Calculated properties

1. KNi₂CoO₆(001) surface (Cmcm), nonmagnetic calculation: r²SCAN+U valence band maximum below the vacuum level 3.5 eV
2. W₇O₁₈(PO₄)₂(0001) surface (P321): r²SCAN+U valence band maximum below the vacuum level 9.6 eV
3. GeAs₂Se₄(0001) surface (R3̄m): r²SCAN+rVV10 valence band maximum below the vacuum level 5.4 eV
4. Ge3SiO8 (P-421m), (110) surface: r²SCAN valence band maximum below the vacuum level 8.1 eV
5. Li₂TaNbO₄(100) surface (Pmma): r²SCAN+rVV10 valence band maximum below the vacuum level 2.0 eV
6. Lu₂HfS₅(100) surface (C2/m): r²SCAN+rVV10 valence band maximum below the vacuum level 6.4 eV
7. K4BeSb2 (R-3m), (0001) surface: r²SCAN+rVV10 valence band maximum below the vacuum level 2.7 eV
8. rock-salt MgSe (Fm-3m), (100) surface: r²SCAN+rVV10 valence band maximum below the vacuum level 5.5 eV